Computed values

WTi<sub>3</sub>Y<sub>4</sub>Si<sub>4</sub> [P-42m], without spin polarization / r2SCAN meta-GGA / mass density: 5.44 g/cm³ / cohesive energy E<sub>c</sub>: 5.44 eV/atom / density of states at the Fermi level: 0.761 per eV per atom
Zr<sub>3</sub>ThTe [I4/mmm] / r2SCAN+rVV10 / mass density: 8.28 g/cm³ / cohesive energy E<sub>c</sub>: 5.84 eV/atom / density of states at the Fermi level: 0.85 per eV per atom
Ir<sub>3</sub>Mn<sub>2</sub>Re [P4/mmm] / r2SCAN meta-GGA / mass density: 17.40 g/cm³ / cohesive energy E<sub>c</sub>: 6.20 eV/atom / density of states at the Fermi level: 0.602 per eV per atom
β-TaLi<sub>3</sub>O<sub>4</sub> / r2SCAN meta-GGA / mass density: 5.93 g/cm³ / energy relative to competing phases: -26 meV per atom / cohesive energy E<sub>c</sub>: 5.72 eV/atom
Pb<sub>4</sub>TlTh [P4/mmm] / r2SCAN+rVV10 / mass density: 11.83 g/cm³ / energy relative to competing phases: 18 meV per atom / cohesive energy E<sub>c</sub>: 3.73 eV/atom / density of states at the Fermi level: 0.59 per eV per atom
MoPb<sub>2</sub>O<sub>5</sub> [C2/m] / r2SCAN meta-GGA / mass density: 7.01 g/cm³ / energy relative to competing phases: -4 meV per atom / cohesive energy E<sub>c</sub>: 4.98 eV/atom; vs measured: density 7.1 g/cm³ (single crystal)
Pb3HgF8 [Pm-3m] / r2SCAN meta-GGA / mass density: 8.20 g/cm³ / energy relative to competing phases: 2 meV per atom / cohesive energy E<sub>c</sub>: 3.65 eV/atom
Zn<sub>4</sub>Cu<sub>4</sub>La<sub>3</sub> [Immm] / r2SCAN meta-GGA / mass density: 7.21 g/cm³ / cohesive energy E<sub>c</sub>: 3.27 eV/atom / density of states at the Fermi level: 0.644 per eV per atom